compound, space group, case, functional, mean outward shift of the defect site's first shell of neighbours [Å], largest shift of a host atom [Å]
SiC, Imm2, "neutral C-on-Si antisite, under +2.25% of biaxial strain in the (110) plane, 32-atom cell", DFT-PBE, -0.214, 0.217